First-principles data

crystal & system & functional & remark & total electron-impact ionization cross section at 10 eV [Å²] & total electron-impact ionization cross section at 12 eV [Å²] & total electron-impact ionization cross section at 15 eV [Å²] & total electron-impact ionization cross section at 20 eV [Å²] & total electron-impact ionization cross section at 30 eV [Å²] & total electron-impact ionization cross section at 50 eV [Å²] \\
\hline
gaseous Zr(NHMe)(OMe)3 & name: trimethoxo(methylamido)zirconium & binary-encounter-Bethe (BEB) theory on G0W0 levels//ωB97X-D3(BJ) & not checked against measurements & 0.260 & 1.44 & 3.75 & 9.27 & 17.1 & 23.9 \\
gaseous S(NMe2)2 & name: bis(dimethylamido)sulfur & binary-encounter-Bethe (BEB) theory on Hartree-Fock orbitals with an ωB97M-V threshold & not checked against measurements & 0.420 & 1.26 & 2.76 & 6.57 & 12.5 & 17.6 \\